Q: What does PBEsol give for Si$_{3}$H (space group P$\bar{3}$m1, #164) (remark: doubtful: it includes the strain energy of another functional's geometry)?
A: The formation enthalpy is 0.04 eV per atom.

Task: estimate the MACE-MPA-0 (machine-learned potential) result for PdNiGeSi (space group Pmn2$_{1}$, #31).
Answer: formation enthalpy -0.41 eV per atom

Task: estimate the PBE result for Al2ZrO5 (space group Cmcm) (remark: doubtful: it includes the strain energy of another functional's geometry).
Answer: formation enthalpy -3.07 eV per atom

Task: estimate the LDA result for Cd$_{3}$S$_{2}$Se (space group Imm2, #44) (remark: doubtful: it includes the strain energy of another functional's geometry).
Answer: formation enthalpy -0.61 eV per atom

Task: estimate the rev-vdW-DF2 result for SnGeBi$_{4}$Te$_{8}$ (space group Cm, #8).
Answer: formation enthalpy -0.21 eV per atom

Task: estimate the LDA result for Sc$_{2}$AlN$_{3}$ (space group Cmcm, #63).
Answer: formation enthalpy -1.98 eV per atom

Task: estimate the LDA result for AlGa$_{3}$O$_{6}$ (space group Cm, #8).
Answer: formation enthalpy -2.44 eV per atom

Task: estimate the LDA result for CsCl-type LaHg (space group Pm-3m) (remark: doubtful: it includes the strain energy of another functional's geometry).
Answer: formation enthalpy -0.56 eV per atom

Q: What does PBEsol give for In2ScGaAl4O12 (space group P1)?
A: The formation enthalpy is -2.61 eV per atom.

Q: What does r2SCAN give for Mg$_{7}$CdZn$_{2}$S$_{6}$Se$_{4}$ (space group P1, #1)?
A: The formation enthalpy is -1.35 eV per atom.

Q: What does PET-MAD-S 1.6 (machine-learned potential) give for Sc$_{2}$Al (space group P6$_{3}$/mmc, #194)?
A: The formation enthalpy is -0.38 eV per atom.

Task: estimate the PBE result for InAlCTe (space group R3m, #160) (remark: doubtful: it includes the strain energy of another functional's geometry).
Answer: formation enthalpy 0.22 eV per atom

Q: What does r2SCAN give for a two-dimensional structure of SnGeBi$_{2}$Sb$_{2}$Se$_{8}$ (remark: doubtful: it includes the strain energy of another functional's geometry)?
A: The formation enthalpy is -0.29 eV per atom.

Q: What does PBE give for Nb$_{2}$VN$_{3}$ (space group Pmn2$_{1}$, #31)?
A: The formation enthalpy is -1.13 eV per atom.

Task: estimate the rev-vdW-DF2 result for Ge$_{2}$MnTe$_{4}$ (space group R3m, #160).
Answer: formation enthalpy -0.11 eV per atom

Q: What does PBE give for HfTiSi2O8 (space group Immm)?
A: The formation enthalpy is -2.79 eV per atom.

Q: What does PBEsol give for Li3AgH4F8 (space group R-3m)?
A: The formation enthalpy is -2.08 eV per atom.

Q: What does PBEsol give for Sr2CaPbO (space group P4/mmm)?
A: The formation enthalpy is -1.54 eV per atom.

Task: estimate the PBEsol result for Hg$_{3}$Zn$_{2}$CdS$_{3}$Se$_{3}$ (space group P31m, #157).
Answer: formation enthalpy -0.43 eV per atom

Q: What does MACE-MPA-0 (machine-learned potential) give for TaTiMo$_{10}$ (space group I4/mmm, #139)?
A: The formation enthalpy is -0.09 eV per atom.

Task: estimate the LDA result for Ni$_{2}$GeO$_{4}$ (space group Fd$\bar{3}$m, #227) (remark: doubtful).
Answer: formation enthalpy -1.32 eV per atom

Task: estimate the PBE result for CsCl-type NiMn (remark: doubtful: it includes the strain energy of another functional's geometry).
Answer: formation enthalpy -0.07 eV per atom

Task: estimate the PBE result for Hf$_{2}$ZrSi$_{3}$O$_{12}$ (space group P1, #1) (remark: doubtful: it includes the strain energy of another functional's geometry).
Answer: formation enthalpy -3.03 eV per atom

Task: estimate the LDA result for BaSrSn$_{2}$O$_{4}$ (space group P2$_{1}$, #4) (remark: doubtful: it includes the strain energy of another functional's geometry).
Answer: formation enthalpy -2.29 eV per atom